parallel-plate capacitor of wurtzite-type Al0.75Y0.25N(0001) with both Ni(111) plates grounded, 8 cation planes thick, ordered alloy with zigzag chains of the rarer cation, fcc Ni strained to fit the film, abrupt single-domain model, at the interface that the polarization points away from | r2SCAN+rVV10 (remark: not checked against measurements) | out-of-plane separation Δz between the film's outermost cations and the electrode's terminating plane: 2.37 Å | first-layer buckling of the electrode: 0.26 Å | net Bader charge on the half of the electrode adjacent to the interface: 2.43 e/nm² | mean magnetic moment in the electrode's first plane: 0.79 μB | average Bader charge per N atom in the film's outermost N layer: -1.97 e | Δz_max of the film's N beyond its outermost cations: 0.87 Å
zero-bias junction of FE Hf0.5Zr0.5O2(001) (Pca2_1) with Ta-terminated TaN(111) on both sides, 8 cation planes thick, ordered alloy, rock-salt TaN strained to fit the film, abrupt single-domain model, polarization counted from cubic fluorite, with 1/2 O removed and 1/2 F added for each outermost cation at its top interface, polarized away from the top interface, at the interface that the polarization points away from | r2SCAN+rVV10 (remark: not checked against measurements) | out-of-plane separation Δz between the film's outermost cations and the electrode's terminating plane: 2.92 Å | first-layer buckling of the electrode: 0.69 Å | net Bader charge on the half of the electrode adjacent to the interface: 2.76 e/nm² | average Bader charge per F atom in the film's outermost F layer: -0.80 e | average Bader charge per O atom in the film's outermost O layer: -1.36 e | Δz_max of the film's F beyond its outermost cations: 1.72 Å
zero-bias junction of FE Hf0.5Zr0.5O2(001) (Pca2_1) with Ti-terminated TiN(111) on both sides, 8 cation planes thick, ordered alloy, rock-salt TiN strained to fit the film, abrupt single-domain model, polarization counted from cubic fluorite, with Hf in place of all the outermost cations at its top interface, polarized toward the top interface, at the interface that the polarization points toward | r2SCAN+rVV10 (remark: not checked against measurements) | out-of-plane separation Δz between the film's outermost cations and the electrode's terminating plane: 2.63 Å | first-layer buckling of the electrode: 0.21 Å | net Bader charge on the half of the electrode adjacent to the interface: 3.51 e/nm² | average Bader charge per O atom in the film's outermost O layer: -1.35 e | Δz_max of the film's O beyond its outermost cations: 1.18 Å
wurtzite Al0.67Sc0.33N(0001) film sandwiched between Ti-terminated TiN(111) electrodes under short-circuit conditions, 8 cation planes thick, ordered alloy with zigzag chains of the rarer cation, rock-salt TiN strained to fit the film, abrupt single-domain model, with W in place of the metal of the electrode's first plane at its top interface, polarized away from the top interface, at the interface that the polarization points away from | r2SCAN+rVV10 (remark: not checked against measurements; the electrode is strained by up to 5.6%; an electrode reconstructed) | out-of-plane separation Δz between the film's outermost cations and the electrode's terminating plane: 2.47 Å | first-layer buckling of the electrode: 0.09 Å | net Bader charge on the half of the electrode adjacent to the interface: 3.65 e/nm² | average Bader charge per N atom in the film's outermost N layer: -2.00 e | Δz_max of the film's N beyond its outermost cations: 0.88 Å
shorted metal-ferroelectric-metal structure of Pca2_1 ZrO2(001) with Mo(110) as top and bottom electrodes, 8 cation planes thick, bcc Mo strained to fit the film, abrupt single-domain model, polarization counted from cubic fluorite, with 1/2 O added for each outermost cation at its top interface, polarized toward the top interface, at the interface that the polarization points away from | r2SCAN+rVV10 (remark: not checked against measurements) | out-of-plane separation Δz between the film's outermost cations and the electrode's terminating plane: 2.79 Å | first-layer buckling of the electrode: 0.28 Å | net Bader charge on the half of the electrode adjacent to the interface: 3.05 e/nm² | average Bader charge per O atom in the film's outermost O layer: -1.25 e | Δz_max of the film's O beyond its outermost cations: 1.50 Å
zero-bias junction of FE Hf0.5Zr0.5O2(001) (Pca2_1) with O-terminated IrO2(100) on both sides, 8 cation planes thick, ordered alloy, rutile IrO2 strained to fit the film, abrupt single-domain model, polarization counted from cubic fluorite, with 1/2 O removed and 1/2 F added for each outermost cation at its top interface, polarized away from the top interface, at the interface that the polarization points toward | r2SCAN+rVV10 (remark: not checked against measurements; the film reconstructed here) | out-of-plane separation Δz between the film's outermost cations and the electrode's terminating plane: 1.51 Å | first-layer buckling of the electrode: 0.51 Å | net Bader charge on the half of the electrode adjacent to the interface: -2.32 e/nm² | average Bader charge per O atom in the film's outermost O layer: -1.14 e | Δz_max of the film's O beyond its outermost cations: 1.24 Å
shorted metal-ferroelectric-metal structure of Pca2_1 Hf0.5Zr0.5O2(001) with W(110) as top and bottom electrodes, 8 cation planes thick, ordered alloy, bcc W strained to fit the film, abrupt single-domain model, polarization counted from cubic fluorite, with Mo in place of the metal of the electrode's first plane at its top interface, polarized away from the top interface, at the interface that the polarization points away from | r2SCAN+rVV10 (remark: not checked against measurements) | out-of-plane separation Δz between the film's outermost cations and the electrode's terminating plane: 2.80 Å | first-layer buckling of the electrode: 0.24 Å | net Bader charge on the half of the electrode adjacent to the interface: 3.11 e/nm² | average Bader charge per O atom in the film's outermost O layer: -1.24 e | Δz_max of the film's O beyond its outermost cations: 1.49 Å
PbTiO3(001) thin-film capacitor (polar tetragonal P4mm phase) with VN(001) electrodes at zero bias (short circuit), 16 cation planes thick, ending in TiO2 below and PbO above, rock-salt VN strained to fit the film, abrupt single-domain model, polarized away from the top interface, at the interface that the polarization points away from | r2SCAN+rVV10 (remark: not checked against measurements; the electrode is strained by up to 5.3%) | out-of-plane separation Δz between the film's outermost cations and the electrode's terminating plane: 2.92 Å | first-layer buckling of the electrode: 0.82 Å | net Bader charge on the half of the electrode adjacent to the interface: 4.42 e/nm² | average Bader charge per O atom in the film's outermost O layer: -1.11 e | Δz_max of the film's O beyond its outermost cations: 0.71 Å
a shorted capacitor of wurtzite AlN (0001) between Pt(111) electrodes, 8 cation planes thick, fcc Pt strained to fit the film, abrupt single-domain model, with 1/3 N removed and 1/3 O added for each outermost cation at its top interface, polarized away from the top interface, at the interface that the polarization points toward | r2SCAN+rVV10 (remark: not checked against measurements; an electrode reconstructed) | out-of-plane separation Δz between the film's outermost cations and the electrode's terminating plane: 2.35 Å | first-layer buckling of the electrode: 0.11 Å | net Bader charge on the half of the electrode adjacent to the interface: -6.91 e/nm² | average Bader charge per N atom in the film's outermost N layer: -2.35 e | Δz_max of the film's N beyond its outermost cations: -0.62 Å
zero-bias junction of FE Hf0.5Zr0.5O2(001) (Pca2_1) with O-terminated RuO2(100) on both sides, 8 cation planes thick, ordered alloy, rutile RuO2 strained to fit the film, abrupt single-domain model, polarization counted from cubic fluorite, with 1/2 O added for each outermost cation at its top interface, polarized toward the top interface, at the interface that the polarization points toward | r2SCAN+rVV10 (remark: not checked against measurements; the film reconstructed here) | out-of-plane separation Δz between the film's outermost cations and the electrode's terminating plane: 1.80 Å | first-layer buckling of the electrode: 0.77 Å | net Bader charge on the half of the electrode adjacent to the interface: -0.22 e/nm² | average Bader charge per O atom in the film's outermost O layer: -1.09 e | Δz_max of the film's O beyond its outermost cations: 1.80 Å
shorted metal-ferroelectric-metal structure of Pca2_1 Hf0.5Zr0.5O2(001) with Mo(110) as top and bottom electrodes, 8 cation planes thick, ordered alloy, bcc Mo strained to fit the film, single domain, polarization counted from cubic fluorite, with Ge in place of all the outermost cations at its top interface, polarized away from the top interface, at the interface that the polarization points away from | r2SCAN+rVV10 (remark: not checked against measurements; an interface reacted; the film became distorted at an interface; the film reconstructed here) | out-of-plane separation Δz between the film's outermost cations and the electrode's terminating plane: 2.52 Å | first-layer buckling of the electrode: 0.46 Å | net Bader charge on the half of the electrode adjacent to the interface: 7.03 e/nm² | average Bader charge per O atom in the film's outermost O layer: -1.05 e | Δz_max of the film's O beyond its outermost cations: 1.35 Å
Pca2_1 Hf0.5Zr0.5O2(111) ferroelectric capacitor with Pt(111) electrodes under short-circuit boundary conditions, 6 cation planes thick, ordered alloy, fcc Pt strained to fit the film, abrupt single-domain model, polarization counted from cubic fluorite, with W in place of all the outermost cations and 1 O added for each outermost cation at its top interface, polarized toward the top interface, at the interface that the polarization points away from | r2SCAN+rVV10 (remark: not checked against measurements; an electrode reconstructed; the film became distorted at an interface) | out-of-plane separation Δz between the film's outermost cations and the electrode's terminating plane: 3.00 Å | first-layer buckling of the electrode: 0.17 Å | net Bader charge on the half of the electrode adjacent to the interface: 0.10 e/nm² | average Bader charge per O atom in the film's outermost O layer: -1.21 e | Δz_max of the film's O beyond its outermost cations: 1.07 Å
Pca2_1 Hf0.5Zr0.5O2(111) ferroelectric capacitor with Rh(111) electrodes under short-circuit boundary conditions, 6 cation planes thick, ordered alloy, fcc Rh strained to fit the film, abrupt single-domain model, polarization counted from cubic fluorite, with 1/2 O added and 1/2 H added for each outermost cation at its top interface, polarized away from the top interface, at the interface that the polarization points toward | r2SCAN+rVV10 (remark: not checked against measurements) | out-of-plane separation Δz between the film's outermost cations and the electrode's terminating plane: 2.75 Å | first-layer buckling of the electrode: 0.17 Å | net Bader charge on the half of the electrode adjacent to the interface: -1.07 e/nm² | average Bader charge per O atom in the film's outermost O layer: -1.25 e | Δz_max of the film's O beyond its outermost cations: 0.78 Å
zero-bias junction of FE ZrO2(001) (Pca2_1) with Ti-terminated TiN(111) on both sides, 8 cation planes thick, rock-salt TiN strained to fit the film, abrupt single-domain model, polarization counted from cubic fluorite, with 1/2 O removed for each outermost cation at its top interface, polarized toward the top interface, at the interface that the polarization points away from | r2SCAN+rVV10 (remark: not checked against measurements) | out-of-plane separation Δz between the film's outermost cations and the electrode's terminating plane: 2.77 Å | first-layer buckling of the electrode: 0.15 Å | net Bader charge on the half of the electrode adjacent to the interface: 5.93 e/nm² | average Bader charge per O atom in the film's outermost O layer: -1.41 e | Δz_max of the film's O beyond its outermost cations: 1.63 Å
a shorted capacitor of polar (Pca21) HfO2 (001) between Ti-ended TiN(111) electrodes, 8 cation planes thick, rock-salt TiN strained to fit the film, abrupt single-domain model, polarization counted from cubic fluorite, with 1 O removed for each outermost cation at its top interface, polarized toward the top interface, at the interface that the polarization points toward | r2SCAN+rVV10 (remark: not checked against measurements; the film reconstructed here) | out-of-plane separation Δz between the film's outermost cations and the electrode's terminating plane: 2.51 Å | first-layer buckling of the electrode: 0.15 Å | net Bader charge on the half of the electrode adjacent to the interface: 1.10 e/nm²
O-terminated RuO2(100) / ZrO2 (001) (monoclinic, space group P21/c) / O-terminated RuO2(100) capacitor with shorted electrodes, 8 cation planes thick, clamped to the polar phase's lattice, twofold axis a along the polar phase's long axis, rutile RuO2 strained to fit the film, abrupt single-domain model, at the narrower of its two interfaces | r2SCAN+rVV10 (remark: not checked against measurements; an electrode reconstructed; the film reconstructed here) | out-of-plane separation Δz between the film's outermost cations and the electrode's terminating plane: 1.79 Å | first-layer buckling of the electrode: 0.80 Å | net Bader charge on the half of the electrode adjacent to the interface: -1.26 e/nm² | average Bader charge per O atom in the film's outermost O layer: -1.16 e | Δz_max of the film's O beyond its outermost cations: 1.44 Å